DFT results

1. La4Ti3O12 [R-3], Ta substituting for Ti (site 2 of 2), 1 in 6: r2SCAN net spin moment of the cell 1 μB, largest spin moment on one atom 0.335 μB
2. Pt-In compound Pt<sub>2</sub>In<sub>3</sub> [P-3m1]: WC density of states within about 0.4 eV of the Fermi level 0.251 states/eV per atom
3. AlGa<sub>2</sub>N<sub>2</sub>As [P3m1]: mBEEF (remark: doubtful: it includes the strain energy of another functional's geometry) formation energy -0.47 eV per atom
4. MoSSe [R3m], atomically thin sheet, thickness 1 layer: optB88-vdW (remark: doubtful) hole mass (harmonic mean over directions) 3.844 m_e
5. La-Ni-Al compound La<sub>3</sub>NiAl<sub>5</sub> [P31m], germanium atom occupying an aluminum lattice site (9-fold site), 1 out of 15: r²SCAN+rVV10+SOC (remark: doubtful: it includes the strain energy of another functional's geometry) substitution energy -1.14 eV
6. MgC<sub>2</sub> (magnesium acetylide) [P4<sub>2</sub>/mnm], niobium atom occupying a magnesium lattice site, 1 out of 16: HSE06 lattice constant a 3.930 Å, lattice constant c 4.888 Å, mean distance from the doped site to its 2 nearest neighbours 2.201 Å, change in volume per atom -1.126 %
7. Ni-Au-Zn compound NiAu<sub>2</sub>Zn<sub>3</sub> [P4/mmm]: WC density of states within about 0.2 eV of the Fermi level 0.354 states/eV per atom
8. BaMgCu [P4/nmm], (101) surface, 7.8 Å film: HSE06 work function 3.18 eV
9. Cu-Zn-Al compound Cu<sub>4</sub>Zn<sub>4</sub>Al [I4/mmm]: PET-MAD-S 1.6 (machine-learned potential) formation energy -0.09 eV per atom
10. YOs<sub>2</sub>Si<sub>2</sub> (yttrium osmium silicide) [I4/mmm], (100) facet, slab thickness = 8.2 Å: LDA (remark: doubtful: it includes the strain energy of another functional's geometry) surface energy 2.74 J/m²
11. NaCrSe<sub>2</sub> (sodium chromium selenide) [R3m], (11-20) facet, slab thickness = 7.4 Å: rMS-RPBEl electron affinity 3.87 eV
12. Ba<sub>2</sub>ZrRuO<sub>6</sub> (barium zirconium ruthenium oxide) [Fm-3m], neutral zirconium-on-barium antisite defect, 30-atom simulation cell: r2SCAN mean outward shift of the defect site's first shell of neighbours -0.089 Å, largest shift of a host atom 0.656 Å
13. Mg-La-Ir-Rh compound Mg<sub>4</sub>La<sub>2</sub>IrRh [Amm2], lithium atom occupying a magnesium lattice site (next to 2 Ir, 5 La, 4 Mg and 1 Rh), 1 out of 12: PET-OMAD-S (machine-learned potential) substitution energy 0.37 eV
14. Y<sub>3</sub>GaN (yttrium gallium nitride) [R-3m], aluminum atom occupying a gallium lattice site, 1 out of 7: PET-OMAD-S (machine-learned potential) substitution energy 0.30 eV
15. Mn-Pd compound MnPd<sub>4</sub> [I4/m]: PET-OMat-S (machine-learned potential) (remark: not the ground state; without LO-TO splitting) highest zone-center phonon 193 cm⁻¹
16. Mn-Fe-Al compound Mn<sub>2</sub>FeAl<sub>3</sub> [P4/mmm], (101) facet, slab thickness = 5.4 Å: r2SCAN magnetic moment 1.50 μB per atom
17. L12 Rh<sub>3</sub>Ti, tungsten atom occupying a titanium lattice site, 1 out of 8: r²SCAN+SOC density of states within about 0.4 eV of the Fermi level 0.759 states/eV per atom
18. Sc3ZnGa3Ge2 [P-62m], (10-10) surface, 11.8 Å film: PBEsol surface energy 1.14 J/m²
19. MnFe8Co3Ni4 [P4mm]: BEEF-vdW (remark: doubtful) density of states within about 0.4 eV of the Fermi level 1.074 states/eV per atom, spin polarisation near the Fermi level -24.35 %, largest spin moment on one atom 2.585 μB
20. Y-Zn-Sn compound Y<sub>6</sub>Zn<sub>5</sub>Sn [C2/m], nickel atom occupying a zinc lattice site (site 2 of 3), 1 out of 10: WC density of states within about 0.4 eV of the Fermi level 0.762 states/eV per atom
21. HgCd<sub>2</sub>S<sub>2</sub>Se [Imm2], arsenic atom occupying a selenium lattice site, 1 out of 5: r2SCAN net spin moment of the cell 1 μB, largest spin moment on one atom 0.252 μB
22. Zr<sub>6</sub>AlAs<sub>2</sub> (zirconium aluminum arsenide) [P-62m], (10-10) facet, slab thickness = 12.7 Å: r2SCAN density of states within about 0.2 eV of the Fermi level 0.900 states/eV per atom
23. Al<sub>4</sub>Cu<sub>4</sub>TeSe<sub>3</sub>S<sub>4</sub> [P1]: PET-MAD-S 1.6+D3(BJ) (machine-learned potential) bulk modulus 75 GPa
24. Zn<sub>7</sub>CdS<sub>6</sub>Se<sub>2</sub> [P1], phosphorus atom occupying a selenium lattice site (next to 4 Zn), 1 out of 4: r2SCAN lattice constant a 3.852 Å, lattice constant b 6.764 Å, lattice constant c 13.38 Å, mean distance from the doped site to its 4 nearest neighbours 2.321 Å, change in volume per atom -0.870 %
25. Ta<sub>4</sub>NbMo<sub>2</sub>C<sub>7</sub> (tantalum niobium molybdenum carbide) [Cm]: r2SCAN density of states within about 0.4 eV of the Fermi level 0.383 states/eV per atom
26. ordered In<sub>0.5</sub>Al<sub>0.5</sub>Se [P-1], (110) facet, slab thickness = 14.1 Å: HSE06 ionization energy 5.19 eV
27. Ca<sub>2</sub>Rh<sub>4</sub>InSb<sub>3</sub> (calcium rhodium indium antimonide) [P-4m2]: BEEF-vdW density of states within about 0.4 eV of the Fermi level 0.594 states/eV per atom
28. Sc<sub>2</sub>ZrN<sub>3</sub> (scandium zirconium nitride) [Immm], (001) facet, slab thickness = 19.1 Å: HSE12s (remark: doubtful: it includes the strain energy of another functional's geometry) surface energy 2.85 J/m²
29. PbCdSnS<sub>3</sub> (lead cadmium tin sulfide) [P3m1], neutral sulfur-on-lead antisite defect, 24-site supercell, all Δμ = 0 relative to the elemental phases: vdW-DF-C09 (remark: doubtful: it includes the strain energy of another functional's geometry) formation energy 2.20 eV
30. RuB2, (110) film, about 7 Å thick, with Al for the outermost B: PBEsol mean distance to the nearest neighbour 2.018 Å, height between the outermost atoms 7.143 Å, distance from a replaced site to the nearest atom of the rest of the film 2.222 Å
31. Ca-Co-In compound CaCo<sub>4</sub>In<sub>6</sub> [I-42m]: vdW-DF-C09 magnetic moment 0.34 μB per atom
32. BaSrCu<sub>2</sub>O<sub>4</sub> (barium strontium copper oxide) [P-1]: PBEsol energy of mixing from SrCuO2 and BaCuO2 in the Cmcm structure 12.19 meV/atom